DFT results

self-trapped holes (a peroxide at charge +2) in amorphous InGaZnO4 of low density (4.75 g/cm³), on atoms within a few Å of an O site at the top of the valence band, originally bonded to Zn at 1.85 Å, Zn at 1.91 Å, In at 2.08 Å, Fermi level at the conduction band minimum, against the perfect film
functional: HSE06 (relaxed in HSE06)
remark: a learned potential made the glass; not checked against measurements, and a related check on crystals missed; one site in one model; includes a lasting rearrangement of the glass
energy required to form the defect in charge state +2: 4.16 eV
energy required to form the defect in charge state +1: 2.21 eV

CH3C(N)NC(CH2)CH2 adsorbed on Cu(111)
functional: rev-vdW-DF2
remark: this method missed its lab check
formation energy referenced to gas-phase CH$_{4}$, NH$_{3}$ and H$_{2}$: 6.54 eV

Rh(cyclo[CCHCHCHCH])(C2H4)2 adsorbed on Si-terminated MnP-type RhSi(011) (axes b < a < c)
functional: r2SCAN+rVV10//rev-vdW-DF2
remark: the same calculation in rev-vdW-DF2 missed its lab check
formation energy (reference species: Rh(s), CH$_{4}$(g), H$_{2}$(g)): 9.63 eV

CH2 adsorbed on Al-terminated RuAl(100) precovered with 7.4 CH3 per nm², 1.07 nm² cell
functional: RPBE//rev-vdW-DF2
remark: the same calculation in rev-vdW-DF2 missed its lab check on clean surfaces
E$_{f}$ (vs. CH$_{4}$(g), H$_{2}$(g)): 2.51 eV
change in adsorption energy relative to the clean surface (positive = weaker binding): 1.17 eV

CCHCC adsorbed on the Ru(10$\bar{1}$5) surface
functional: optB88-vdW//rev-vdW-DF2
remark: the same calculation in rev-vdW-DF2 missed its lab check
E$_{f}$ (vs. CH$_{4}$(g), H$_{2}$(g)): 4.40 eV

MoH2(cyclo[CCHCHCHCH])Cp adsorbed on Mo(321)
functional: r2SCAN+rVV10//rev-vdW-DF2
remark: the same calculation in rev-vdW-DF2 missed its lab check; some starts fell apart, so it may be short-lived
formation energy (reference species: Mo(s), CH$_{4}$(g), H$_{2}$(g)): 7.36 eV

Al(CH3CH(CH2)CH3) adsorbed on Al-terminated Al3Ta(110)
functional: rev-vdW-DF2
remark: this method missed its lab check
formation energy (reference species: Al(s), CH$_{4}$(g), H$_{2}$(g)): 2.38 eV

Co(iPr-dad) adsorbed on Si-terminated CoSi2(111), iPr-dad: 1,4-diisopropyl-1,4-diazabutadiene
functional: RPBE//rev-vdW-DF2
remark: the same calculation in rev-vdW-DF2 missed its lab check
formation energy relative to Co(s), CH$_{4}$(g), NH$_{3}$(g) and H$_{2}$(g): 8.68 eV

Al(CH$_{3}$CH(CH$_{2}$)CH$_{3}$)Cl(ads) on RhAl(110) (Al/Rh-terminated)
functional: optB88-vdW//rev-vdW-DF2
remark: the same calculation in rev-vdW-DF2 missed its lab check
formation energy relative to Al(s), CH$_{4}$(g), HCl(g) and H$_{2}$(g): -0.62 eV

CHC adsorbed on (111)-oriented NiSi with Ni/Si termination after predeposition of 13.0 Si atoms/nm², A = 1.16 nm²
functional: RPBE//rev-vdW-DF2
remark: the same calculation in rev-vdW-DF2 missed its lab check on clean surfaces
E$_{f}$ (vs. CH$_{4}$(g), H$_{2}$(g)): 3.68 eV
change in adsorption energy relative to the clean surface (positive = weaker binding): 0.04 eV

COOH on the Si-terminated C49-TiSi$_{2}$(021) surface (a < c < b)
functional: r2SCAN+rVV10//rev-vdW-DF2
remark: the same calculation in rev-vdW-DF2 missed its lab check
formation energy referenced to gas-phase H$_{2}$O, CH$_{4}$ and H$_{2}$: 1.23 eV

PF$_{2}$ adsorbed on the Ir(111) surface
functional: optB88-vdW//rev-vdW-DF2
remark: the same calculation in rev-vdW-DF2 missed its lab check
formation energy referenced to gas-phase HF, PH$_{3}$ and H$_{2}$: -3.03 eV

SiH3SiH2 adsorbed on Si-terminated tetragonal MoSi2(112) precovered with 12.1 O per nm², 1.24 nm² cell
functional: rev-vdW-DF2
remark: this method missed its lab check on clean surfaces; the surface itself rearranges; the layer has a lower arrangement that the search missed; may include a further rebuilding of the surface
E$_{f}$ (vs. SiH$_{4}$(g), H$_{2}$(g)): -0.35 eV
change in adsorption energy relative to the clean surface (positive = weaker binding): 0.56 eV

CH$_{3}$CH$_{2}$CH$_{2}$CH$_{2}$* on Co/Si-terminated CoSi(100)
functional: r2SCAN+rVV10//rev-vdW-DF2
remark: the same calculation in rev-vdW-DF2 missed its lab check; the slab's lower magnetic state isn't used
E$_{f}$ (vs. CH$_{4}$(g), H$_{2}$(g)): 1.81 eV

cyclo[C(CH$_{3}$)(Si)CHCHCHCH]* on Si-terminated PtSi(011) (lattice axes b < a < c)
functional: r2SCAN+rVV10//rev-vdW-DF2
remark: the same calculation in rev-vdW-DF2 missed its lab check
formation energy referenced to gas-phase CH$_{4}$, SiH$_{4}$ and H$_{2}$: 5.75 eV

surface-bound Nb(CH$_{3}$)$_{2}$Cl$_{2}$ on silicon-terminated NbSi$_{2}$(10$\bar{1}$2)
functional: rev-vdW-DF2
remark: this method missed its lab check; the surface itself rearranges; some starts fell apart, so it may be short-lived
formation energy relative to Nb(s), CH$_{4}$(g), HCl(g) and H$_{2}$(g): -1.90 eV